Simulation summary

When Cd diffusion via vacancies in Zr (zirconium) [P6_3/mmc] (replacing zirconium, with a zirconium-site vacancy as its partner) is calculated with r²SCAN, the magnetic moment of Cd (in the lowest state) is 0 μB, the relaxation volume (in the lowest state) is -13.5 Å³ and the shortest Cd-Zr distance (in the lowest state) is 3.14 Å.